First-principles data

formula & system & theory & remark & result \\
\hline
N vacancy with 2 F atoms added near the interface between Al$_2$O$_3$ and Al$_{0.25}$Ga$_{0.75}$N(0001) & 1.5 Å into the Al0.25Ga0.75N from interface 1, the Ga face, (0001), of Al0.25Ga0.75N against Al2O3 & HISS & one site in one model; a metastable level in HSE06; includes a wider rearrangement of the stack; the same calculation in HSE06 missed its lab check & transition level above valence band of Al0.25Ga0.75N (+1/0) 4.03 eV; transition level above valence band of Al0.25Ga0.75N (0/-1) 3.08 eV \\
interstitial O near the interface of SiO$_2$ with Al$_{0.25}$Ga$_{0.75}$N of either polarity & 0.4 Å into the amorphous SiO2 from interface 2, the N face, (000-1), of Al0.25Ga0.75N against SiO2, bonded to 1 N + 1 Si at charge +1, bonded to 1 Al + 1 Ga + 1 Si at charge -2 & TASK & one site in one model; includes a wider rearrangement of the stack; the same calculation in HSE06 missed its lab check & transition level above valence band of Al0.25Ga0.75N (+1/0) 1.25 eV \\
substitutional Al on the Si site near the interface of Si$_3$N$_4$ on the polar faces of Al$_{0.25}$Ga$_{0.75}$N & 1.7 Å into the amorphous Si3N4 from interface 1, the metal face, (0001), of Al0.25Ga0.75N against Si3N4, at a site bonded to 4 N & TASK & one site in one model; one charge is only metastable; the glass itself may hold the carrier; the same calculation in HSE06 missed its lab check & transition level above valence band of Al0.25Ga0.75N (0/-1) 0.44 eV \\